[RPBE] W at the bcc Mo Σ5 (310)[001] symmetric tilt GB, Γ = 1/0.78 atoms/nm² (remark: only its sign in r2SCAN was checked against measurements): solute-induced change in the work of separation per solute atom in the Rice-Wang model, lowest-energy site on either fracture surface (negative = embrittling) = -0.02 eV
[r2SCAN meta-GGA] Al at the Σ5 (210)[001] symmetric tilt grain boundary in fcc Cu, one solute atom per 0.86 nm² (remark: only its sign was checked against measurements): Rice-Wang strengthening energy per solute atom (positive = strengthening, negative = embrittling), solute left at its as-cleaved site = 0.14 eV, work of separation with solute minus that without, per area (solute not moved to another surface site after cleavage) = 0.03 J/m2